r2SCAN, with a whole hole gives monoclinic Ti$_{5}$VC$_{6}$ [C2/m] (element: C, hole: whole) a position of the first maximum in the first derivative of the full-core-hole C K-edge XAS spectrum of 281.8 eV, a photon energy of the first C K-edge NEXAFS peak (FCH) of 284.9 eV, a cross-section σ at the first carbon K-edge NEXAFS peak with a full 1s hole of 2.598 Mb and an energy of the strongest C K-edge peak (full core hole) of 284.9 eV.